Computed values

r²SCAN+rVV10 predicts that LiW3Se9 (space group P1, No. 1) has a formation energy of -0.50 eV/atom.

r2SCAN predicts that LiSr2Pd2 (space group Immm, No. 71) has a formation energy of -0.51 eV/atom.

r²SCAN+rVV10 predicts that HgPdCl6 (space group P-31c, No. 163) has a formation energy of -0.64 eV/atom.

r²SCAN+rVV10 gives LaRuSi (space group P4/nmm, No. 129) a formation energy of -0.84 eV/atom.

Measurements on NaN3 (R-3m) find a formation enthalpy of 5.19 kcal/mol (298 K). r2SCAN gives NaN3 (space group R-3m, No. 166) a formation energy of -0.14 eV/atom.

HSE06 gives Sn3O4 (space group P21/c, No. 14) a formation energy of -1.43 eV/atom.

r²SCAN+rVV10 predicts that Ba2(O2)F2 (space group C2/m, No. 12) has a formation energy of -3.18 eV/atom.

r²SCAN+rVV10 gives PbAcClF4 (space group R3m, No. 160) a formation energy of -3.45 eV/atom.

PBEsol gives CaRuGe (space group P4/nmm) a formation energy of -0.55 eV/atom.

r2SCAN predicts that CsSbI4 (space group Cmcm, No. 63) has a formation energy of -0.85 eV/atom.

r²SCAN+rVV10 gives AgBTe2 (space group I-42d, No. 122) a formation energy of 0.15 eV/atom.

PBEsol gives LiPdH2 (space group P4/mmm, No. 123) a formation energy of -0.41 eV/atom.

r²SCAN+U predicts that Li2Ni2CoO5 (space group C2/m, No. 12) has a formation energy of -1.50 eV/atom.

r2SCAN gives Y4NiCu3Si4 (space group P-6m2, No. 187) a formation energy of -0.76 eV/atom.

LDA predicts that Nb3V4Pd (space group Im-3m, No. 229) has a formation energy of -0.06 eV/atom.

r²SCAN+rVV10 predicts that KCu3Te2 (space group C2/m, No. 12) has a formation energy of -0.38 eV/atom.